Simulation summary

Formula; Symmetry; System; Functional; Result
WZrS3Se; -; two-dimensional (2D) nanosheet; GGA-PBEsol; "mean distance to the nearest neighbour 2.457 Å; height between the outermost atoms 3.301 Å; lattice constant a 3.330 Å; lattice constant b 5.893 Å; mean distance from the Zr site to its 6 nearest neighbours 2.564 Å"
Sc2Ge2Te5; P-3m1; -2.25% biaxial strain in the (0001) plane, other dimensions held; rev-vdW-DF2; "mean distance to the nearest neighbour 2.885 Å; shortest distance from Sc to its first shell of neighbours 2.821 Å; longest distance from Sc to its first shell of neighbours 3.028 Å"
BeTeO4; I-4; [100]–[001] shear strain: +5.4%; r²SCAN; "mean distance to the nearest neighbour 1.654 Å; shortest distance from Te to its first shell of neighbours 1.815 Å; longest distance from Te to its first shell of neighbours 1.817 Å"
HfMoGe2; Pmmn; in the unit cell of HfTiGe2; GGA-PBE; "mean distance to the nearest neighbour 2.671 Å; mean distance from the Mo site to its 12 nearest neighbours 2.958 Å"
tungsten carbide; P63/mmc; in the unit cell of HfC; GGA-PBE; "mean distance to the nearest neighbour 2.371 Å; mean distance from the W site to its 6 nearest neighbours 2.371 Å"
LaBiAl2O6; P4/mmm; on the lattice of LaBiFe2O6; GGA-PBEsol; "mean distance to the nearest neighbour 2.059 Å; mean distance from the Al site to its 6 nearest neighbours 1.903 Å"
HfTaN2; C2/m; in the unit cell of HfMoN2; GGA-PBEsol; "mean distance to the nearest neighbour 2.202 Å; mean distance from the Ta site to its 6 nearest neighbours 2.209 Å"
ReNi2Si; Fm-3m; in the unit cell of MnNi2Si; GGA-PBEsol; "mean distance to the nearest neighbour 2.438 Å; mean distance from the Re site to its 8 nearest neighbours 2.438 Å"
GeSc2S2Te2; -; two-dimensional (2D) nanosheet, under an in-plane biaxial strain of +2%; GGA-PBEsol; "mean distance to the nearest neighbour 2.662 Å; height between the outermost atoms 9.729 Å; shortest distance from Te to its first shell of neighbours 2.719 Å; longest distance from Te to its first shell of neighbours 3.182 Å"
InGaAl2AsP2Sb; Pm; [001]–[010] shear strain: +0.75%; GGA-PBEsol; "mean distance to the nearest neighbour 2.441 Å; shortest distance from Ga to its first shell of neighbours 2.374 Å; longest distance from Ga to its first shell of neighbours 2.582 Å"
In2GaSe3; Immm; on the lattice of In2GaTe3; r²SCAN; "mean distance to the nearest neighbour 2.942 Å; mean distance from the Se site to its 6 nearest neighbours 3.068 Å"
Mg7Mn; Fm-3m; on the lattice of Mg7Ti; GGA-PBE; "mean distance to the nearest neighbour 3.140 Å; mean distance from the Mn site to its 12 nearest neighbours 3.140 Å"
Ti4CN3; R-3m; in the unit cell of Hf4CN3; GGA-PBEsol; "mean distance to the nearest neighbour 2.244 Å; mean distance from the Ti site to its 6 nearest neighbours 2.261 Å"
In2TeSe; -; two-dimensional (2D) nanosheet, uniaxially strained in-plane by +1%, normal to a shortest lattice vector; GGA-PBEsol; "mean distance to the nearest neighbour 2.734 Å; height between the outermost atoms 5.418 Å; shortest distance from Te to its first shell of neighbours 2.807 Å; longest distance from Te to its first shell of neighbours 2.810 Å; transverse strain in the plane -0.256 %"
LiLaV2O7; I-4m2; on the lattice of LiLaNb2O7; r²SCAN; "mean distance to the nearest neighbour 1.950 Å; mean distance from the V site to its 5 nearest neighbours 1.898 Å"
W2AlN; P63/mmc; in the unit cell of Ti2AlN; GGA-PBEsol; "mean distance to the nearest neighbour 2.273 Å; mean distance from the W site to its 3 nearest neighbours 2.120 Å"
WTi3O8; C2/m; +2% biaxial strain in (001), no Poisson relaxation; r²SCAN; "mean distance to the nearest neighbour 1.988 Å; shortest distance from W to its first shell of neighbours 1.979 Å; longest distance from W to its first shell of neighbours 2.008 Å"
Y2GeSiO7; C2/m; under uniaxial strain of -3% in the [100] direction, other dimensions fixed; GGA-PBEsol; "mean distance to the nearest neighbour 1.773 Å; shortest distance from Ge to its first shell of neighbours 1.720 Å; longest distance from Ge to its first shell of neighbours 1.749 Å"
BiGe2SbS5; -; two-dimensional (2D) nanosheet, under an in-plane biaxial strain of +2.25%; r²SCAN; "mean distance to the nearest neighbour 2.725 Å; height between the outermost atoms 12.54 Å; shortest distance from S to its first shell of neighbours 2.678 Å; longest distance from S to its first shell of neighbours 2.993 Å"
In2Al3BN6; Cm; in the unit cell of Ga2Al3BN6; GGA-PBEsol; "mean distance to the nearest neighbour 1.766 Å; mean distance from the In site to its 4 nearest neighbours 2.050 Å"
Ca2SnTeO6; C2/m; +1.5% biaxial strain in (001), no Poisson relaxation; GGA-PBE; "mean distance to the nearest neighbour 2.177 Å; shortest distance from Sn to its first shell of neighbours 2.115 Å; longest distance from Sn to its first shell of neighbours 2.150 Å"
MoSe2; -; sheet; GGA-PBEsol; "mean distance to the nearest neighbour 2.517 Å; height between the outermost atoms 3.331 Å; lattice constant a 3.269 Å; mean distance from the Se site to its 3 nearest neighbours 2.517 Å"
Sb2Te2Se; -; sheet, +1% biaxial strain in its plane; GGA-PBEsol; "mean distance to the nearest neighbour 2.816 Å; height between the outermost atoms 6.548 Å; shortest distance from Se to its first shell of neighbours 2.620 Å; longest distance from Se to its first shell of neighbours 3.128 Å"
HgZnS2; P63mc; +4.5% shear strain between [1-100] and [0001]; r²SCAN; "mean distance to the nearest neighbour 2.387 Å; shortest distance from Hg to its first shell of neighbours 2.526 Å; longest distance from Hg to its first shell of neighbours 2.536 Å"